Simulation summary

When the (001) surface of Zr2N2O in C2/m (12.2 Å film) is calculated with PBEsol, the surface formation energy is 0.92 J m-2.